First-principles data

According to r²SCAN+rVV10, BaNb2WSe6 in P-62m has a density of 6.38 g/cm³, an energy above competing phases of -3 meV/atom and a cohesive energy of 5.23 eV/atom.

According to r²SCAN with independent particles and HSE06's gap, where absorption reaches 1 per μm, BaNb2O4 in Pbcm (gap: HSE06, wavelength: 589, thickness: 500) (remark: by direct transitions alone, 0.13 eV above the indirect gap) has a photon energy at which absorption reaches 1 per μm of 1.59 eV.

At the r2SCAN level, SrC4O4 in I-4m2 shows a density of 2.67 g/cm³, an energy above competing phases of 459 meV/atom and a cohesive energy of 5.98 eV/atom.

According to r²SCAN+rVV10, SbOF in P41 has a net moment of 0.00 μB/atom.

At the r2SCAN level, K2NbVO6 in R3m shows a net moment of 0.00 μB/atom.

According to r2SCAN, the (101) surface plane of TaNiAs2 in Pnma (alternate slab termination, spin-restricted) has a surface energy of 0.86 J/m2.

At the HSE06 level, Tl2WO4 in P-3m1 shows a computed band gap of 4.43 eV.

According to r2SCAN, Zr4Ni3AuPb4 in P-43m has a volume of 20.8 Å³/atom.

At the r2SCAN level, BaIn4 in I4/mmm shows a share of sunlight that a flat surface absorbs of 37 %, a plasmonic quality −ε1/ε2 at 532 nm of 0.22, a reflectance at 532 nm of 62 %, a transmittance of daylight through a film 10 nm thick of 16 % and a contrast of the reflectance between polarisations at 532 nm of 1 points.

According to r2SCAN, Ti3MoC4 in P4/mmm has a net moment of 0.00 μB/atom.

According to r2SCAN, Nb2AsS2 in R3m has a volume of 19.2 Å³/atom.

According to PBEsol, ReSn2P2 in P-6m2 (wavelength: 633, thickness: 10) has a chroma C* of 3, a share of sunlight that a flat surface absorbs of 39 %, a share of daylight that a film 10 nm thick passes of 21 % and a width of the hyperbolic range of photon energy of 0.14 eV.

According to PBEsol, K2Cd2SnAs in P4mm has a phonon-limited resistivity at 300 K along the best direction of 20.06 μΩ cm, a ratio of the highest to the lowest resistivity by direction of 23.20, a phonon-limited resistivity at 77 K by Ziman's formula of 6.52 μΩ cm, a rise of the phonon-limited resistivity with temperature at 300 K of 0.34 % per K, a Drude lifetime of the electrons at 300 K of 15.2 fs and a plasma energy in PBEsol of 3.30 eV.

According to derived from perturbation theory for the dielectric response (r²SCAN), AgScSe2 in R-3m has a largest principal refractive index of 3.12 and a largest principal Born charge of Sc of 4.62 e.

According to PBEsol, with the gap widened to HSE06's, rock salt TlCl (carriers: electrons) has an electronic permittivity with the gap widened to HSE06's of 4.1 and a static permittivity with the gap widened to HSE06's of 20.1.

At the HSE06 level, Cs2BaO2 in I-42d shows a computed band gap of 3.05 eV.

At the r²SCAN+rVV10 level, NaAsTe2 in Pc shows a computed least direct gap of 1.08 eV.

At the PBE level, CuZnTeI in R3m shows a computed band gap of 1.00 eV.

At the r²SCAN+rVV10 level, Cd2AlCl5 in I222 shows a net moment of 0.00 μB/atom.

At the PBEsol level, Y4PtTe3 in Pm-3m shows a density of 7.18 g/cm³ and a states at Fermi level of 1.05 per eV per atom.

According to r²SCAN+D4, ZnGeP2S6 in R3 has a density of 2.93 g/cm³ and an energy above competing phases of 91 meV/atom.

According to r²SCAN, from the Fermi surface, CaNi2Si in Pnma has a mean plasma frequency of 2.95 eV.

According to r2SCAN, Sc2HfO in P63/mmc has a volume of 17.1 Å³/atom.

At the r2SCAN level, CrGe2 in I4/mmm shows a volume of 13.6 Å³/atom.

At the r2SCAN level, In2Ga4O9 in P63/mcm shows a net moment of 0.00 μB/atom.

At the r2SCAN level, Pd2ZnAl in P4/mmm shows a phonon-limited resistivity at 300 K along the best direction of 8.91 μΩ cm.

According to r2SCAN, LaAgAl3 in I4mm has a computed band gap of 0.00 eV.

At the scattering in proportion to the density of states in r²SCAN with spin-orbit coupling level, NaCu3Se2 in C2/m (temperature: 300) shows a Seebeck coefficient without doping at 300 K, with scattering in proportion to the density of states of -191 μV/K.

According to the Bethe-Salpeter equation (on r²SCAN's bands, from HSE06's gap), SrV2O6 in C2/m (gap: HSE06) has a photon energy of the first bright exciton (counted from HSE06's gap) of 2.85 eV.

According to r2SCAN, AcBi2O4Br in P4/mmm has a net moment of 0.00 μB/atom.

According to r2SCAN, CaPdPtGe2 in I-4m2 has a width of the hyperbolic range of photon energy of 0.00 eV, a chroma C* of 19, a lightness L* of 76, a redness a* of -1, a yellowness b* of 19 and a least plasma energy over polarisations of 5.32 eV.

According to derived from perturbation theory for the dielectric response (r²SCAN), Pb3TeSe2 in P-3m1 has a largest principal refractive index of 4.43 and a mean Born charge of Pb of 5.13 e.